Simulation summary

Calculations on CHOH* dissociation into CH* and OH* on the Al-terminated θ-CuAl2(001) surface with r2SCAN+rVV10//rev-vdW-DF2 (remark: not checked against measurements) yield a reaction energy (each species adsorbed separately) of -1.81 eV.

Calculations on an m-HfO2 (-111) slab in vacuum (P21/c, 5 cation layers) (3 H2O(ads) per side per cell, cell area 44 Å²) with r2SCAN+rVV10 (remark: not checked against measurements) yield a mean bond length in cation layer 1 (counted from the surface, mean of both faces) of 2.133 Å, a mean bond length in cation layer 2 (counted from the surface, mean of both faces) of 2.124 Å and a mean bond length in cation layer 3 (counted from the surface, mean of both faces) of 2.125 Å.

With ωB97M-V//ωB97X-D3(BJ), we obtain for the gas-phase dissociation Si2H6⁺ → SiH3⁺ + SiH3 (remark: not checked against measurements) a dissociation energy at 0 K of 1.68 eV.

Calculations on the reaction [CO2]H* + RuO4 → [CO2]ORuO2(OH)* at a full inhibitor layer of HCOOH (bound by HCOOH + OH* → CHO2* + H2O; 4.1 per nm²), less one molecule per cell, on amorphous SiO2 with 4.1 OH per nm² (1.45 nm² cell, gas at 10 Pa) with transition-state theory on r2SCAN+rVV10 (remark: not checked against measurements; one patch of a glass that a learned potential made; the reference layer relaxed to a lower form; the slab has a lower form; with estimated vibrations) yield a log10 of the net rate per site in s⁻¹, ignoring competing reactions (150 °C) of -1.5, a log10 of the net rate per site in s⁻¹, ignoring competing reactions (250 °C) of -1.2 and a log10 of the net rate per site in s⁻¹, ignoring competing reactions (350 °C) of -0.9.

With PBEsol ΔSCF on r2SCAN+rVV10 geometries, we obtain for a Ge atom (bonded to 3 H, and to 3 Cu of the surface; one of 2 alike) of intact adsorbed Ge2H6 on bare Cu(111) slab (coverage 1.14 × 10¹⁴ cm⁻²) (remark: not checked against measurements; partly dissociated, with a bond stretched by over 18%; a 3p hole stands in for the 3d one; at best metastable, as a reacted form is lower) a core-level Ge 3d5/2 binding-energy shift (relative to Ge bonded to 3 H and Ge in gaseous Ge2H6, after adding the adsorbate-free surface's work function) of -1.99 eV.

Calculations on an adatom of Hf on free-standing monolayer 2H-MoS2 with HSE06 (remark: the same atoms are lower as another defect; not checked against measurements) yield a formation energy when neutral (from hcp Hf) of 3.73 eV.

With r2SCAN, we obtain for interstitial Ru in alpha-Al2O3 (most stable configuration on the diffusion path) (remark: not checked against measurements) a lowest principal value of the elastic dipole (positive if it expands the crystal) (charge +2, Fermi level at the valence band top) of 17.2 eV, a middle principal value of the elastic dipole (positive if it expands the crystal) (charge +2, Fermi level at the valence band top) of 17.2 eV and a highest principal value of the elastic dipole (positive if it expands the crystal) (charge +2, Fermi level at the valence band top) of 40.8 eV.

With ωB97X-D3(BJ), we obtain for gaseous CHClBrI⁺ (doublet, rearranged, cation of: bromochloroiodomethane) a Hirshfeld charge on the C atom of -0.01 e, a Hirshfeld charge on the H atom of 0.10 e, a Hirshfeld charge on the Cl atom of 0.11 e, a Hirshfeld charge on the Br atom of 0.28 e, a Hirshfeld charge on the I atom of 0.52 e and a Hirshfeld spin population on the C atom of 0.02.

Calculations on ordered Pb-for-Si substitution (1 per 16 Si sites) in Si (Fd-3m) (neutral Si15Pb supercell, space group F-43m, (111)[11-2] shear, all other stress components relaxed) with r2SCAN yield a strain energy (at 21% shear strain) of 118.0 meV/atom, a strain energy (at 24.5% shear strain) of 151.2 meV/atom, a strain energy (at 28% shear strain) of 186.3 meV/atom, a strain energy (at 31.5% shear strain) of 222.6 meV/atom, a strain energy (at 35% shear strain) of 258.7 meV/atom and a strain energy (at 38.5% shear strain) of 294.1 meV/atom.

With rev-vdW-DF2//r2SCAN+rVV10, we obtain for N2O on bare TiO2 anatase (101) (adsorbed as the whole molecule, 0.86 per square nanometre) an adsorption energy (negative if bound) of -0.40 eV.

Calculations on a Ga atom (bonded to 4 O; 3.15 Å from the defect) at interstitial H (charge +1; as a hydroxyl; nearest metals Ga at 2.4 Å, Ga at 2.4 Å, Ga at 2.9 Å, Ga at 3.1 Å and Ga at 3.7 Å) in amorphous GaZnO_x (Ga/Zn = 1/1) with LAK on r2SCAN geometries (remark: such values missed their lab check; a learned potential made the glass) yield a quadrupole coupling C_Q of ⁷¹Ga of -13.7 MHz.

Calculations on initially bare CoSi2(111), ending in a Si-Co-Si trilayer, after adsorbing 8.2 F per nm² (surface area of 1.10 nm² per cell) with r2SCAN+rVV10 (remark: from a provisional projection) yield a mean F-Si ICOHP (added F bonded to 1 Si) of -8.18 eV and a mean F-Si bond order ICOBI (added F bonded to 1 Si) of 0.65.

Calculations on the reaction SiF3(SnH3) + H2O2 → SiF3(OSnH3) + H2O in aqueous solution (undissociated solutes at 1 mol L⁻¹ in pure water, no explicit solvent molecules) with ωB97M-V/SMD//B3LYP-D4 (remark: checked against only a few measurements) yield a Gibbs energy of reaction at 25 °C of -472.6 kJ/mol and an electronic energy of reaction of -487.7 kJ/mol.

With rev-vdW-DF2//r2SCAN+rVV10, we obtain for the reaction MoCl5 → MoCl5* (between the inhibitors) at a full inhibitor layer of acetylacetone (enol) (bound by Hacac → C5H7O2* + ½ H2; 2.5 per nm²) on Ru(0001) (clean surface) (A = 1.57 nm² per cell) (remark: not checked against measurements; the inhibitors move aside, over an unknown barrier; the top may be a constrained point on the way into the layer) a transition-state energy (relative to the separated reactants) of -0.82 eV.

With LAK on r2SCAN geometries, we obtain for an O atom (bonded to 3 In and 1 Zn; 3.05 Å from the defect) at an O vacancy holding one H (charge +1; as H on metal; the missing O was bonded to 2 In and 2 Zn; nearest metals Zn at 1.7 Å, Zn at 2.0 Å, In at 2.1 Å, In at 3.0 Å and In at 3.5 Å) in amorphous InGaZnO4 (cooled at 270 K/ps) (remark: such values missed their lab check; a learned potential made the glass) a quadrupole coupling C_Q of ¹⁷O of -2.56 MHz.

With transition-state theory on optB88-vdW//r2SCAN+rVV10, we obtain for the reaction HfCl4 → HfCl3* + Cl* at a full inhibitor layer of iodoethane (bound by EtI → C2H4* + I* + ½ H2; 2.7 per nm²) on W(110) (clean surface) (supercell area 1.48 nm², p_gas = 10 Pa) (remark: not checked against measurements; no saddle was found; the inhibitors move aside, over an unknown barrier; the product can fall back, so it assumes a further step that takes 1 s; the products lie above the transition state; with estimated vibrations) a log10 of the net rate per site in s⁻¹, ignoring competing reactions (150 °C) of -10.8, a log10 of the net rate per site in s⁻¹, ignoring competing reactions (250 °C) of -11.4 and a log10 of the net rate per site in s⁻¹, ignoring competing reactions (350 °C) of -11.8.

With ωB97M-V/SMD//B3LYP-D4, we obtain for the second transition state in the aqueous oxidation of the Si-Si bond of Si(OH)3-SiH2OH (a cluster model of silicon) by HO2⁻ (3 further explicit waters, etchant at 1 mol/L, multistep oxidation; at this point: Si-O forms and Si-O breaks) a Si-Si Wiberg bond order (bond to the leaving group) of 0.86, an intrinsic atomic orbital charge on the central Si of 1.47 e, an intrinsic atomic orbital charge on the leaving Si of 0.75 e and a Si-O Wiberg bond order (forming bond) of 0.23.

With LAK on r2SCAN geometries, we obtain for an In atom (bonded to 6 O; 3.00 Å from the defect) at interstitial H (charge -1; as a hydroxyl; nearest metals In at 2.3 Å, Zn at 2.5 Å, In at 2.6 Å, Zn at 2.8 Å and In at 2.9 Å) in In-Ga-Zn oxide (amorphous, 4:2:3 metal atomic ratio) (remark: such values missed their lab check, which had only other elements; a learned potential made the glass; metals trap two of the electrons, and in HSE06 such forms are almost never as stable as charge +1; includes a lasting rearrangement of the glass; the sign means little, as η is near 1) a quadrupole coupling C_Q of ¹¹⁵In of 167 MHz.

With CCSD(T)//PBE0-D3(BJ), we obtain for the gas-phase reaction NI → N + I (remark: not checked against measurements) a bond dissociation enthalpy at 298 K of 148.1 kJ/mol.

With r2SCAN with semicore states, we obtain for an O atom (bonded to 2 In and 2 Zn at 2.01 to 2.23 Å) in In-Ga-Zn oxide (amorphous, 3:1:2 metal atomic ratio) (pristine, quenched model 7) (remark: such values missed their lab check; a learned potential made the glass) a quadrupole coupling C_Q of ¹⁷O of 1.57 MHz.

With TASK, we obtain for interstitial H near the interface of Hf0.5Zr0.5O2/SiO2 on Si(001) (1.5 Å into the amorphous Hf0.5Zr0.5O2 from interface 3, the second interface of SiO2 with Hf0.5Zr0.5O2, bonded to 1 O at charge +1, bonded to 1 Hf at charge -1) (remark: one site in one model; the same calculation in HSE06 missed its lab check) an effective correlation energy U (charge 0) of -3.25 eV.

Calculations on an O atom (bonded to H and C, and to Ti of the surface) of intact adsorbed EtOH on clean (001)-oriented C54 TiSi2 surface (coverage 0.64 × 10¹⁴ cm⁻²) with r2SCAN ΔSCF on r2SCAN+rVV10 geometries (remark: its lab check passed, but had no case like this; the thin slab distorts; the surface is metastable, as it has a lower form) yield a core-level O 1s binding energy (from the Fermi level, calibrated to one measured line) of 534.17 eV.

With r2SCAN, we obtain for an O atom (bonded to 3 In and 1 Ga at 2.05 to 2.55 Å) in In-Ga-Zn oxide (amorphous, 3:1:1 metal atomic ratio) (pristine, quenched model 2) (remark: such values missed their lab check; a learned potential made the glass) a quadrupole coupling C_Q of ¹⁷O of -1.43 MHz and a field-gradient asymmetry η of 0.40.

With HSE06 on r2SCAN+rVV10 geometries, we obtain for Al0.75Sc0.25N (wurtzite), B content 8.33% of cation sites (ε = +3% (biaxial), (0001) film, Al32Sc12B4N48 SQS supercell, collective wurtzite-to-wurtzite inversion via the layered-hexagonal geometry) a calculated band gap (at the transition state) of 2.8 eV.

Calculations on Si substituting for W in free-standing monolayer 2H-WSe2 with r2SCAN+rVV10 (remark: such values missed their lab check) yield a transition level above valence band (+1/0) of -0.05 eV, a transition level below conduction band (+1/0) of 1.75 eV, a transition level relative to the vacuum level (+1/0) of -5.39 eV, a transition level above valence band (0/-1) of 0.97 eV, a transition level below conduction band (0/-1) of 0.73 eV and a transition level relative to the vacuum level (0/-1) of -4.37 eV.

With PBEsol (partly with r2SCAN force constants) + T-matrix and Boltzmann transport, we obtain for Y at the Zn position in zincite (ZnO) (+1 charge state, 1 × 10²⁰ defects per cm³, excluding scattering by free carriers, isotropic average) (remark: the same calculation in r2SCAN missed its lab check on dopants that give free carriers) a lattice thermal conductivity at 300 K (with only the defect's mass change) of 44.5 W/(m K).

Calculations on SiI4(ads) on CoSi(100) with Co/Si termination with detailed balance with unit sticking on optB88-vdW//rev-vdW-DF2 (remark: the same calculation in rev-vdW-DF2 missed its lab check on binding energies; an adsorbate has partly split) yield a log10 of the desorption rate constant in s⁻¹ (200 °C) of -19.7, a log10 of the desorption rate constant in s⁻¹ (300 °C) of -13.4 and a log10 of the desorption rate constant in s⁻¹ (400 °C) of -9.0.

Calculations on wurtzite AlN with Gd on 33.3% of the cation sites ((0001) film at 0% biaxial strain, one quasi-random Al32Gd16N48 cell) with r2SCAN+rVV10 yield an effective coordination number of Al of 3.9, a mean bond length of Al of 1.924 Å, an effective coordination number of Gd of 4.0, a mean bond length of Gd of 2.258 Å, an effective coordination number of N of 3.3 and a mean bond length of N of 1.966 Å.

Calculations on Al on Zr's site next to interstitial F in monoclinic ZrO2 (P21/c) (charge -2, on the O site with 3 Zr at 2.05 to 2.16 Å, atom: F with 3 Zr at 2.16 to 2.45 Å, 7 O at 2.39 to 2.77 Å and 1 Al at 2.74 Å, part of the defect) with r2SCAN yield a Bader charge of F (ground state) of -0.80 e.

With rev-vdW-DF2, we obtain for H2S adsorbed on Mo(110), with half a layer of O in threefold hollows (2×1) (coverage 0.89 per nm², intact) (remark: at best metastable, as a reacted form is lower in r2SCAN+rVV10) a shortest bond from adsorbate S to surface Mo of 2.63 Å.

With transition-state theory on optB88-vdW//r2SCAN+rVV10, we obtain for the reaction AcOH* → AcOH at a full inhibitor layer of acetic acid (bound by AcOH + OH* → C2H3O2* + H2O; 3.9 per nm²) on amorphous Ta2O5 with 4.7 OH per nm² (1.27 nm² cell) (remark: r2SCAN+rVV10 missed its lab check on layers' densities and losses; an unconfirmed saddle; one patch of a glass that a learned potential made; the loss may only thin the layer; the saddle may be that of another motion; the slab has a lower form; with estimated vibrations) a log10 of the net rate per site in s⁻¹, ignoring competing reactions (150 °C) of 2.1, a log10 of the net rate per site in s⁻¹, ignoring competing reactions (250 °C) of 4.3, a log10 of the net rate per site in s⁻¹, ignoring competing reactions (350 °C) of 5.7 and a log10 of the net rate per site in s⁻¹, ignoring competing reactions (450 °C) of 6.8.

Calculations on an isolated pair of neutral Te and Xe atoms (lowest electronic state found, spin-unrestricted) with scalar-relativistic r2SCAN yield an expectation value of S² (3.75 Å apart) of 2.01.